crystal	system	method	remark	log10 of the uptake rate on Ru(0001) over that on ZrO2 (150 °C)	log10 of the uptake rate on Ru(0001) over that on ZrO2 (350 °C)
bare Ru(0001) vs. hydroxylated monoclinic ZrO2(-111) (4.5 bridging OH nm⁻²)	initial uptake of (ethylcyclopentadienyl)(pyrrolyl)ruthenium with no inhibitor, precursor partial pressure 10 Pa	transition-state theory on optB88-vdW//r2SCAN+rVV10 (no better than guessing on published processes)	r2SCAN+rVV10 missed its lab check on sticking probabilities; first steps on ideal surfaces, not a film's selectivity; this approach missed its lab check on selectivity; uptake on Ru(0001) may be too high; uptake on ZrO2 is rough	0.0	3.0